Compound & Space group & System & Functional & Remark & Result \\
\hline
IrFeTi2 & P4/mmm & neutral Fe-site vacancy, supercell of 32 atoms & PBEsol+DMFT & - & largest lasting moment of a d shell in the paramagnet 0.631 μB; largest instantaneous moment of a d shell 1.773 μB \\
ZrIBr2 & Cmcm & S-for-Br substitution, 1 of 16 replaced & r2SCAN+D3(BJ)+SOC & doubtful: it includes the strain energy of another functional's geometry & substitution energy -0.16 eV \\